Crystal & Space group & Case & Functional & Computed smallest direct gap [eV] \\
\hline
SnB2O3F2 & P31m & - & DD-RSH-CAM & 7.282 \\
Bi4As2Se3 & P-3m1, no. 164 & uniaxially strained by +0.75% along [1-100] & r2SCANh & 0.916 \\
C6H8In2O4 & P-1, no. 2 & - & HSE06+D3(BJ) & 4.695 \\
HgZn3SSe3 & Cm & +1.2% biaxial strain in the (001) plane & HSE & 1.585 \\